Within RPBE, the (101) surface of Ir2Cu (space group I4/mcm) (5.3 Å film) (remark: doubtful: it includes the strain energy of another functional's geometry) is found to have a surface energy σ of 1.07 J/m2.